Computed values

At the r²SCAN level, Ca₂Pt₂Al in #15 (element: H) shows a calculated electronic band gap with the voids filled by H atoms of 0.00 eV.